Simulation summary

Crystal & Space group & System & Theory & Remark & Result \\
\hline
L10 NiFe (101) surface & - & 6.1 Å film & RPBE & - & average DOS within approximately ±0.2 eV of the Fermi level 0.866 states/eV per atom; spin polarisation in the vicinity of the Fermi level -65.31 %; largest local spin magnetic moment μ_spin 2.797 μ_B \\
FePd & R-3m & (10-10) surface, 5.5 Å film & GGA-PBE & - & average DOS within approximately ±0.2 eV of the Fermi level 0.951 states/eV per atom; spin polarisation in the vicinity of the Fermi level -63.62 %; largest local spin magnetic moment μ_spin 3.031 μ_B \\
Pt2GeSi & Pmn21 & (100) surface, 3.7 Å film & optB88-vdW & - & average DOS within approximately ±0.2 eV of the Fermi level 0.471 states/eV per atom \\
NiB & - & (001) film, about 9 Å thick & revPBE & - & average DOS within approximately ±0.2 eV of the Fermi level 0.294 states/eV per atom \\
trigonal In2GaAs2Sb & P3m1, No. 156 & - & GGA-PBEsol & - & average DOS within approximately ±0.2 eV of the Fermi level 0.079 states/eV per atom \\
TiHfCN & R3m & (11-20) surface, 7.9 Å film & r²SCAN & - & average DOS within approximately ±0.2 eV of the Fermi level 0.275 states/eV per atom \\
rhombohedral NaMoSO (11-20) surface & R3m, No. 160 & 6.1 Å film & GGA-PBEsol & doubtful: the cells may differ in a second way, such as a distortion that only some of them made, so their differences needn't come from the stated change & average DOS within approximately ±0.2 eV of the Fermi level 0.222 states/eV per atom \\
Zr3Ga2 & P4/mbm & - & GGA-PBEsol & - & average DOS within approximately ±0.2 eV of the Fermi level 1.073 states/eV per atom \\
half-Heusler MnCoSb (110) surface & F-43m, No. 216 & 4.1 Å film & GGA-PBE & - & average DOS within approximately ±0.2 eV of the Fermi level 0.862 states/eV per atom; spin polarisation in the vicinity of the Fermi level 64.86 %; largest local spin magnetic moment μ_spin 3.160 μ_B \\
AgCu & P3m1 & (11-20) surface, 8.2 Å film & LDA & - & average DOS within approximately ±0.2 eV of the Fermi level 0.280 states/eV per atom \\
TiNiSi2 & - & film, in (100) orientation,, about 8 Å thick (on the ordered crystal's own axes), with Nb for the outermost Ti & r²SCAN & - & average DOS within approximately ±0.2 eV of the Fermi level 0.480 states/eV per atom \\
cubic BaMg2Tl (110) surface & Fm-3m, No. 225 & 5.4 Å film & r²SCAN & doubtful & average DOS within approximately ±0.2 eV of the Fermi level 0.780 states/eV per atom \\
Ag & - & (0001) film, about 14 Å thick, with Ti for the outermost Ag & vdW-DF-C09 & - & average DOS within approximately ±0.2 eV of the Fermi level 0.900 states/eV per atom; spin polarisation in the vicinity of the Fermi level 14.81 %; largest local spin magnetic moment μ_spin 0.877 μ_B \\
tetragonal Zr4TaC5 & I4/mmm, No. 139 & - & GGA-PBE & - & average DOS within approximately ±0.2 eV of the Fermi level 0.200 states/eV per atom \\
hexagonal RhCo (11-20) surface & P-6m2, No. 187 & 6.5 Å film & GGA-PBEsol & - & average DOS within approximately ±0.2 eV of the Fermi level 1.372 states/eV per atom; spin polarisation in the vicinity of the Fermi level -40.88 %; largest local spin magnetic moment μ_spin 2.086 μ_B \\
monoclinic Ti4CN3 & C2/m, No. 12 & - & GGA-PBEsol & - & average DOS within approximately ±0.2 eV of the Fermi level 0.361 states/eV per atom \\
Y2AlSi2 & Immm & (100) surface, 8.1 Å film & LDA & doubtful & average DOS within approximately ±0.2 eV of the Fermi level 0.644 states/eV per atom \\
platinum (Pt) & - & - & GGA-PBE & - & average DOS within approximately ±0.2 eV of the Fermi level 1.875 states/eV per atom; average electron speed at the Fermi level 4.117 10⁵ m/s \\
monoclinic NiZnS4 (010) surface & P21/c, No. 14 & 5.7 Å film & LDA & - & average DOS within approximately ±0.2 eV of the Fermi level 0.676 states/eV per atom \\
PtCrSb2 & - & film, in (10-10) orientation,, about 7 Å thick & GGA-PBEsol & - & average DOS within approximately ±0.2 eV of the Fermi level 0.499 states/eV per atom; spin polarisation in the vicinity of the Fermi level 33.45 %; largest local spin magnetic moment μ_spin 2.932 μ_B \\
RuIr & - & film, in (0001) orientation,, about 9 Å thick ({0001} on the underlying hexagonal axes), with Ag for the outermost Ir & GGA-PBE & doubtful: the average over energy may be far from the value at the Fermi level itself, and can even change the other way & average DOS within approximately ±0.2 eV of the Fermi level 0.887 states/eV per atom \\
h-TiAl2 (010) surface & - & 6.1 Å film & GGA-PBEsol & - & average DOS within approximately ±0.2 eV of the Fermi level 0.445 states/eV per atom \\
LaSe & - & (110) film, about 8 Å thick, with Pb for the outermost La & optB88-vdW & - & average DOS within approximately ±0.2 eV of the Fermi level 0.536 states/eV per atom \\
Ag2InSn & - & (010) film, about 10 Å thick (on the ordered crystal's own axes), with Au for the outermost In & r²SCAN & doubtful & average DOS within approximately ±0.2 eV of the Fermi level 0.265 states/eV per atom \\
YAuPb & - & film, in (110) orientation,, about 10 Å thick & optB86b-vdW & - & average DOS within approximately ±0.2 eV of the Fermi level 0.511 states/eV per atom \\
hexagonal FeTe & P63/mmc & (10-10) surface, 10.7 Å film & GGA-PBE & - & average DOS within approximately ±0.2 eV of the Fermi level 1.106 states/eV per atom; spin polarisation in the vicinity of the Fermi level -34.73 %; largest local spin magnetic moment μ_spin 2.291 μ_B \\
PtCoOSe & R3m & - & GGA-PBE & doubtful & average DOS within approximately ±0.2 eV of the Fermi level 0.468 states/eV per atom \\
tetragonal ThBi2 (100) surface & P4/nmm, No. 129 & 11.3 Å film & GGA-PBEsol & - & average DOS within approximately ±0.2 eV of the Fermi level 0.572 states/eV per atom \\
chromium metal (Cr) & - & film, in (001) orientation,, about 10 Å thick, with Ni for the outermost Cr & WC & - & average DOS within approximately ±0.2 eV of the Fermi level 1.203 states/eV per atom; spin polarisation in the vicinity of the Fermi level -3.91 %; largest local spin magnetic moment μ_spin 0.395 μ_B \\
orthorhombic LaAu (010) surface & Cmcm, No. 63 & 22.7 Å film & GGA-PBEsol & - & average DOS within approximately ±0.2 eV of the Fermi level 0.868 states/eV per atom \\
orthorhombic WMn (010) surface & Cmmm, No. 65 & 12.8 Å film & GGA-PBEsol & - & average DOS within approximately ±0.2 eV of the Fermi level 0.991 states/eV per atom; spin polarisation in the vicinity of the Fermi level 26.76 %; largest local spin magnetic moment μ_spin 1.784 μ_B \\
tetragonal AgNiIn (100) surface & I4mm, No. 107 & 4.7 Å film & RPBE & doubtful & average DOS within approximately ±0.2 eV of the Fermi level 0.855 states/eV per atom \\